According to r²SCAN, IrRh3Cu (Cm) has a mean distance from Ir to its 12 nearest neighbours of 2.666 Å and a mean distance from Rh to its 12 nearest neighbours of 2.670 Å.